Simulation summary

Q: What does ωB97X-D3(BJ) give for gaseous Al(NEtMe)3⁺ (doublet, cation of: tris(ethylmethylamido)aluminium)?
A: The Hirshfeld charge on the Al atom is 0.61 e, the least positive Hirshfeld charge on one ethylmethylamido ligand is -0.07 e, the most positive Hirshfeld charge on one ethylmethylamido ligand is 0.51 e, the Hirshfeld spin population on the Al atom is 0.03, the lowest Hirshfeld spin population on one ethylmethylamido ligand is 0.01 and the highest Hirshfeld spin population on one ethylmethylamido ligand is 0.94.

Task: estimate the rev-vdW-DF2 result for a 4-layer MoSe2 slab with stacking order AbA-CaC-AbA-BcB (sites lettered from the bottom, anions in capitals) (remark: not checked against measurements).
Answer: valence band maximum relative to the vacuum above -5.301 eV and conduction band minimum relative to the vacuum above -4.362 eV

Task: estimate the GGA-PBEsol result for the Mn-on-Mo substitutional defect at a C11b MoSi2 (112)/[1-10] symmetric tilt boundary (2.44 solute atoms per nm²) (remark: the functionals differ on the solute's moment).
Answer: magnetic moment of the Mn solute 0.63 μB

Q: What does PBE0-D3(BJ)//ωB97X-D3(BJ) give for the appearance of F⁺ from gaseous SbF4 under electron impact (co-products: SbF3 + 2 e⁻) (remark: not checked against measurements)?
A: The thermochemical threshold energy at 0 K is 19.09 eV.

Task: estimate the LAK on r2SCAN geometries result for InP:Si (F-43m, N_Si = 3.1×10²⁰ cm⁻³, 1.56% of In sites) (periodic array of neutral dopants, at the undoped r2SCAN+rVV10 lattice, no spin-orbit coupling) (remark: not checked against measurements).
Answer: band velocity relative to the undoped band's (corrected for the array's band folding, at the Fermi surface) 0.93, spectral weight kept by the unfolded band (at the Fermi surface) 87 %, share of the band on Si (at the Fermi surface) 3.7 % and share of the band on the replaced atom before doping (at the Fermi surface) 0.9 %

Task: estimate the PBEsol (partly with r2SCAN force constants) + T-matrix and Boltzmann transport result for phosphorus incorporated on the oxygen sublattice in alpha-Al2O3 (R-3c) (charge +5, P relaxed off the site, like an interstitial beside a vacancy, no free-carrier scattering, averaged over directions) (remark: the same calculation in r2SCAN missed its lab check on dopants that give free carriers; the defect's scattering is probably a little low).
Answer: threshold defect concentration (lowering the lattice thermal conductivity at 300 K by 10%) 1.3e+19 cm⁻³ and threshold defect concentration (lowering the lattice thermal conductivity at 300 K by 50%) 1.8e+20 cm⁻³

Q: What does scalar-relativistic MP2 give for an isolated neutral H–Co atom pair (lowest electronic state found, classical scattering by the repulsive part of the potential, by centre-of-mass energy) (remark: not checked against measurements; less sure, as one determinant describes the pair poorly)?
A: The momentum-transfer cross section (at 100 eV) is 0.724 Å², the momentum-transfer cross section (at 300 eV) is 0.344 Å², the momentum-transfer cross section (at 1000 eV) is 0.122 Å² and the momentum-transfer cross section (at 3000 eV) is 0.0357 Å².

Q: What does r²SCAN give for an In atom (bonded to 5 O; to 6 O without the defect; 2.77 Å from the defect) at an O vacancy holding two H (charge +2; as one H on metal and a hydroxyl; the missing O was bonded to 4 In and 1 Zn; nearest metals Zn at 2.0 Å, In at 2.3 Å, In at 2.6 Å, In at 2.7 Å and In at 2.8 Å) in amorphous In-Zn mixed oxide with a molar In-to-Zn ratio of 5:1 (remark: such values missed their lab check, which had only other elements; a learned potential made the glass)?
A: The quadrupole coupling C_Q of ¹¹⁵In is 214 MHz and the field-gradient asymmetry η is 0.86.

Q: What does CCSD(T)//ωB97X-D3(BJ) give for the gas-phase dissociative electron attachment e⁻ + SbCl2(OMe) → SbCl(OMe) + Cl⁻ (remark: not checked against measurements)?
A: The thermochemical threshold energy at 0 K is 0.04 eV.

Task: estimate the r2SCAN molecular dynamics result for a struck Ge lattice atom in GeSi (F-43m) (bonded to 4 Si, 144-atom cell at 0 K, kicked along [0.17 -1 0.01], 48° from pointing at a bonded neighbour, on a line that passes 1.6 Å from the Si atom 4.3 Å ahead) (remark: not checked against measurements; from the kinematics of one head-on collision with a free atom).
Answer: minimum H ion energy to give the threshold recoil (for any lasting damage) 333 eV, minimum He ion energy to give the threshold recoil (for any lasting damage) 90.9 eV, minimum B ion energy to give the threshold recoil (for any lasting damage) 39.9 eV, minimum F ion energy to give the threshold recoil (for any lasting damage) 27.4 eV, minimum Ar ion energy to give the threshold recoil (for any lasting damage) 19.7 eV and minimum As ion energy to give the threshold recoil (for any lasting damage) 18.0 eV

Q: What does DD-PBE0 on HSE06 geometries give for a pair made of zinc on the gallium site and an interstitial hydrogen atom in GaInO4Zn (P2/m) (Ga and Zn ordered in rows, charge +1, spin 1/2, about C1 symmetry, nucleus: Zn with 4 O at 1.93 to 1.99 Å, 2.48 Å from the atom with the most spin)?
A: The quadrupole coupling eQVzz/h of ⁶⁷Zn is -7.33 MHz and the net spin on the atom (in its Voronoi cell) is 0.013 electrons.

Task: estimate the r2SCAN on r2SCAN+rVV10 geometries result for a Si atom (in C3H9Si; bonded to 3 C, and to N of the surface) of reacted SiMe3Cl (split into C3H9Si (on N) and Cl (on Hf)) on amino-functionalized (001) facet of monoclinic-phase HfO2, carrying 3.8 NH2 bridges and 3.8 OH bridges per nm² (coverage 0.95 per nm²) (remark: the surface is metastable, as it has a lower form; other products may be lower).
Answer: Bader charge of Si (ground state) 2.85 e, Bader charge of Si (with the core hole, counting its charge) 2.07 e and adsorbate's gain of Bader electrons with the core hole (which overstates the charge transfer) 0.30

Task: estimate the r2SCAN on r2SCAN+rVV10 geometries result for a Cl atom (bonded to Zr, and to 2 Ru of the surface; one of 2 alike) of intact adsorbed ZrCl4 on clean (0001) surface of ruthenium (coverage 0.99 per nm²).
Answer: Bader charge of Cl (ground state) -0.60 e, Bader charge of Cl (with the core hole, counting its charge) -0.07 e, adsorbate's gain of Bader electrons with the core hole (which overstates the charge transfer) 0.60 and range of the initial-state Cl 2p3/2 shifts over the like atoms (highest less lowest) 0.09 eV

Q: What does GGA-PBEsol give for face-centered cubic Tl (r2SCAN structure) (remark: the lattice has imaginary phonons at 295 K in one or more functionals)?
A: The mean Fermi velocity is 12.8 ×10⁵ m/s.

Task: estimate the DFT-LDA result for polar o-HfO2 co-doped with cation-site La (3.12%) and anion-site F (1.56%) (stress-free, one quasi-random Hf31LaO63F cell).
Answer: mean static permittivity (at fixed strain) 21.4, static permittivity along the long axis a (at fixed strain) 19.4, static permittivity along b (at fixed strain) 23.6 and static permittivity along the polar axis c (at fixed strain) 21.3

Q: What does B2GP-PLYP-D3(BJ)//ωB97X-D3(BJ) give for the dissociation of AlBrI into AlBr and I in the gas phase (remark: not checked against measurements)?
A: The bond dissociation energy at 0 K is 1.64 eV.

Q: What does HSE give for copper incorporated on the titanium sublattice in tetragonal O3SrTi (charge -1, spin 1, about C1 symmetry, nucleus: O with 1 Ti at 1.88 Å, 1 Cu at 1.99 Å and 3 Sr at 2.65 to 2.73 Å, 1.99 Å from the atom with the most spin, mean of 3 alike) (remark: some of the distortion may be the host's own)?
A: The net p spin on the atom (in its PAW sphere) is 0.103 electrons.

Task: estimate the RPBE//r2SCAN+rVV10 result for the removal of one surface atom as ZnF2(g) on HF-adsorbed fluorinated wurtzite ZnO(0001) (5.5 HF/nm² on a surface with 5.6 bridging F/nm²) (1.08 nm² cell) (remark: not checked against measurements; a rebuilt layer, which a real surface needn't reach; an upper bound; the polar slab has an unscreened field).
Answer: removal energy (at the easiest site found, with any ligands taken from the surface) 2.72 eV

Q: What does r2SCAN ΔSCF on r2SCAN+rVV10 geometries give for a C atom (bonded to H and 2 C, and to Mo of the surface; one of 4 alike) of intact adsorbed MgCp2 on clean (110) surface of molybdenum (coverage 0.89 per nm²) (remark: not checked against measurements; partly dissociated, with a bond stretched by over 18%)?
A: The core-level C 1s binding-energy shift (relative to C bonded to H, 2 C and Mg in gaseous MgCp2, after adding the adsorbate-free surface's work function) is -1.55 eV, the initial-state part of the C 1s shift (relative to C bonded to H, 2 C and Mg in gaseous MgCp2, after adding the adsorbate-free surface's work function) is 1.20 eV and the final-state (screening) part of the C 1s shift (relative to C bonded to H, 2 C and Mg in gaseous MgCp2, after adding the adsorbate-free surface's work function) is -2.75 eV.

Q: What does r2SCAN+rVV10 give for monoclinic (P21/c) ZrO2 with La on 6.25% and Ge on 3.12% of cation sites and compensating vacancies on 1.56% of O sites (stress-free, one quasi-random Zr29La2GeO63 cell) (remark: not checked against measurements)?
A: The Hill bulk modulus is 153 GPa and the Hill shear modulus is 80 GPa.

Q: What does LAK ΔSCF on r2SCAN geometries give for amorphous indium gallium zinc oxide with an atomic ratio of In:Ga:Zn = 3:2:1 (defect-free, quenched sample 1) (remark: such values missed their lab check; a learned potential made the glass)?
A: The change in the mean binding-energy difference O 1s less In 3d (relative to crystalline In2O3) is 0.13 eV, the change in the mean binding-energy difference O 1s less Ga 2p (relative to crystalline β-Ga2O3) is -0.39 eV and the change in the mean binding-energy difference O 1s less Zn 2p (relative to crystalline ZnO) is -0.35 eV.

Q: What does PBE0-D3(BJ)//ωB97X-D3(BJ) give for the reaction InCl3(NH3)(g) + e⁻ → InCl3(g) + NH3⁺(g) + 2e⁻ (remark: not checked against measurements)?
A: The thermochemical threshold energy at 0 K is 11.24 eV.

Task: estimate the PBEsol on r2SCAN geometries result for Mo migration by the vacancy mechanism in TaC (Fm-3m) (on Ta's site, paired with a vacancy of Ta) (remark: not checked against measurements).
Answer: solute-vacancy binding energy (positive if they attract) 0.11 eV

Task: estimate the HSE06 on r2SCAN geometries result for a Ga atom (bonded to 5 O; 3.71 Å from the defect) at an O vacancy holding two H (charge +2; as one H on metal and a hydroxyl; the missing O was bonded to 3 In; nearest metals In at 1.8 Å, In at 2.5 Å, In at 2.7 Å, Zn at 3.3 Å and In at 3.5 Å) in amorphous In-Ga-Zn oxide (In:Ga:Zn = 3:1:1) (remark: such values missed their lab check; a learned potential made the glass).
Answer: quadrupole coupling C_Q of ⁷¹Ga 13.0 MHz